Simulation summary

According to PBEsol, VSiC2 in P3m1 has an incompressibility of 216 GPa.